Calculated properties

formula; space group; method; incompressibility [GPa]
SnPb3S2Se2; Cm; PBEsol; 55
Cs3Cu3As2; R-3m; PET-OMat-S (machine-learned potential); 19